According to MACE-MPA-0 (machine-learned potential), RbLaBi [I4/mmm] has a formation energy from the elements of -0.56 eV per atom.
At the PBE+D3(BJ) level, PbSnBi2 [R3m] (remark: doubtful: the k-mesh, or the interpolation on it, may be too coarse) shows a N(E) within ~0.2 eV of E_F of 0.556 states/eV per atom and an average Fermi velocity of 9.834 10⁵ m/s.
At the PBE+U level, Fe₂Ca₂SrO₅ [No. 71] shows a formation energy from the elements of -2.51 eV per atom.
According to Stillinger-Weber (force field), Hg₅S₃SeTe [No. 160] (remark: without LO-TO splitting) has a highest Γ-point phonon frequency of 340 cm^-1.
According to PET-OMAD-S (machine-learned potential), Pb₂Ge₂C [No. 8] has a K_0 of 31 GPa.
At the PET-MAD-S 1.6 (machine-learned potential) level, ordered ZnS₀.₅Te₀.₅ [No. 156] shows a lowest zone-center optical phonon frequency (negative if imaginary) of 57.42 cm^-1.
According to GGA-PBEsol, tricalcium tungstate [No. 148] (+2% biaxial (0001) strain at constant perpendicular cell length) has an E_strain of 8.107 meV atom⁻¹ and a direction-averaged in-plane stress σ_ip (positive for tension) of 5.063 GPa.
At the PET-OMat-S (machine-learned potential) level, ordered PbSe₀.₅Te₀.₅ [No. 156] shows a lowest zone-center optical phonon frequency (negative if imaginary) of 29.59 cm^-1.